Computed values

crystal	space group	theory	result
rhombohedral IrY3O6(21-34) slab	R-3, rhombohedral	DFT (r2SCAN)	γ_surf 1.42 J/m2
cubic Mg32Si15As	Im-3m, cubic	r²SCANh	volume per atom 21.1 Å3/atom